With r2SCAN-D4//PBE0-D3(BJ), we obtain for the gas-phase reaction HfF(NMe2)3 → Hf(NMe2)3 + F (remark: not checked against measurements) a bond dissociation enthalpy at 298 K of 675.0 kJ/mol.
Calculations on the gas-phase reaction MoCl3(OiPr)2 → MoCl3(OiPr) + OiPr with ωB97M-V//PBE0-D3(BJ) (remark: not checked against measurements; unsure, as CCSD(T) disagrees) yield a bond dissociation enthalpy at 298 K of 255.8 kJ/mol, a Gibbs energy of reaction at 298 K and 1 bar of 194 kJ/mol, a Gibbs energy of reaction at 500 K and 1 bar of 152 kJ/mol and a Gibbs energy of reaction at 700 K and 1 bar of 109 kJ/mol.
Calculations on the gas-phase reaction WF6(AsH3) → WF6 + AsH3 with CCSD(T)//PBE0-D3(BJ) (remark: a ligand is only loosely held) yield a bond dissociation enthalpy at 298 K of 1.0 kJ/mol.
With CCSD(T)//PBE0-D3(BJ), we obtain for the gas-phase reaction SiCl4(OH2) → SiCl4 + H2O (remark: not checked against measurements; a ligand is only loosely held) a bond dissociation enthalpy at 298 K of 2.1 kJ/mol.
Calculations on the gas-phase reaction B(NH2)2(NMe2) → B(NH2)(NMe2) + NH2 with ωB97M-V//PBE0-D3(BJ) (remark: not checked against measurements) yield a bond dissociation enthalpy at 298 K of 523.1 kJ/mol, a Gibbs energy of reaction at 298 K and 1 bar of 473 kJ/mol, a Gibbs energy of reaction at 500 K and 1 bar of 438 kJ/mol and a Gibbs energy of reaction at 700 K and 1 bar of 404 kJ/mol.
Calculations on the gas-phase reaction GeMe3(NMe2) → GeMe3 + NMe2 with PBE0-D3(BJ) (remark: not checked against measurements) yield a bond dissociation enthalpy at 298 K of 301.0 kJ/mol and a reaction entropy at 298 K and 1 bar of 187 J/(mol K).
Calculations on the gas-phase reaction Sc(OSiMe3)3 → Sc(OSiMe3)2 + OSiMe3 with CCSD(T)//PBE0-D3(BJ) (remark: not checked against measurements) yield a bond dissociation enthalpy at 298 K of 571.5 kJ/mol.
Calculations on the gas-phase reaction SnEtCl3 → SnCl3 + Et with CCSD(T)//PBE0-D3(BJ) yield a bond dissociation enthalpy at 298 K of 278.6 kJ/mol.
Calculations on the gas-phase reaction AlF(OH)2 → AlF(OH) + OH with CCSD(T)//PBE0-D3(BJ) (remark: not checked against measurements) yield a bond dissociation enthalpy at 298 K of 537.7 kJ/mol.
With ωB97M-V//PBE0-D3(BJ), we obtain for the gas-phase reaction AlMe2Et → AlMeEt + Me (remark: not checked against measurements) a bond dissociation enthalpy at 298 K of 356.0 kJ/mol, a Gibbs energy of reaction at 298 K and 1 bar of 315 kJ/mol, a Gibbs energy of reaction at 500 K and 1 bar of 286 kJ/mol and a Gibbs energy of reaction at 700 K and 1 bar of 257 kJ/mol.
With CCSD(T)//PBE0-D3(BJ), we obtain for the gas-phase reaction Ag(hfac)(vtms) → Ag(hfac) + SiMe3(vinyl) (hfac: hexafluoroacetylacetonato, vtms: vinyltrimethylsilane) (remark: not checked against measurements) a bond dissociation enthalpy at 298 K of 134.5 kJ/mol.
Calculations on the gas-phase reaction GaH2(OMe) → GaH(OMe) + H with ωB97M(2)//PBE0-D3(BJ) (remark: not checked against measurements) yield a bond dissociation enthalpy at 298 K of 334.3 kJ/mol.
With r2SCAN-D4//PBE0-D3(BJ), we obtain for the gas-phase reaction Hf(NMe2)4(NH3) → Hf(NMe2)4 + NH3 (remark: not checked against measurements) a bond dissociation enthalpy at 298 K of 40.9 kJ/mol.
Calculations on the gas-phase reaction YCl2(NiPr2) → YCl2 + NiPr2 with PBE0-D3(BJ) (remark: not checked against measurements) yield a bond dissociation enthalpy at 298 K of 368.2 kJ/mol and a reaction entropy at 298 K and 1 bar of 182 J/(mol K).
Calculations on the gas-phase reaction CrI → Cr + I with ωB97M-V//PBE0-D3(BJ) yield a bond dissociation enthalpy at 298 K of 252.4 kJ/mol, a Gibbs energy of reaction at 298 K and 1 bar of 227 kJ/mol, a Gibbs energy of reaction at 500 K and 1 bar of 210 kJ/mol and a Gibbs energy of reaction at 700 K and 1 bar of 192 kJ/mol.
With CCSD(T)//PBE0-D3(BJ), we obtain for the gas-phase reaction SiH3(NHiPr) → SiH3 + NHiPr (remark: not checked against measurements) a bond dissociation enthalpy at 298 K of 402.7 kJ/mol.